DFT results

compound & symmetry & theory & result \\
\hline
Ni21SnB20 & Pm-3m & r²SCAN & formation energy -0.23 eV per atom \\
CaBeAsF & P4/nmm & r²SCAN & quadrupole coupling size (Be) 0.024 MHz; highest NQR line (Be) 0.012 MHz; field gradient Vzz (As) -2.16 ×10²¹ V/m²; field gradient's asymmetry (As) 0.00; quadrupole coupling size (As) 16.2 MHz; highest NQR line (As) 8.11 MHz \\